Task: estimate the r²SCAN+rVV10 result for the reaction O-H* + VOCl3 → O-VOCl2* + HCl (first ligand exchange) on α-cristobalite SiO2(101) with 4.9 single silanols per nm² (1.63 nm² cell).
Answer: zero-point energy correction to the activation energy from the adsorbed state -0.05 eV, ZPE correction to the transition state energy, referenced to the separated reactants -0.03 eV, ZPE shift of the initial-state adsorption energy (before reaction) 0.03 eV and ΔZPE of reaction (separated reactants → separated products) -0.13 eV